At the DFT (PBEsol) level, ScZr2AgCu2Al3 (space group Amm2) shows a formation energy of -0.41 eV atom⁻¹. According to r²SCAN+D3(BJ)-ATM+SOC, Ti4CuInN2 (space group P-6m2) has a formation energy of -1.13 eV atom⁻¹. According to DFT-LDA, LiCdP (space group P6_3mc) (remark: doubtful: it includes the strain energy of another functional's geometry) has a formation energy of -0.42 eV atom⁻¹. According to r2SCAN meta-GGA, HfGe2Si3N8 (space group R-3m) has a formation energy of -0.74 eV atom⁻¹. According to r2SCAN meta-GGA, Sc4InAlN6 (space group C2/m) has a formation energy of -1.61 eV atom⁻¹. At the r²SCAN-L level, MgYZn2Pb (space group I-4m2) shows a formation energy of -0.23 eV atom⁻¹. According to WC, Mo2GeSi3 (space group Amm2) has a formation energy of -0.46 eV atom⁻¹. At the DFT (PBEsol) level, BaSrCaFeS6 (space group F-43m) shows a formation energy of -1.18 eV atom⁻¹.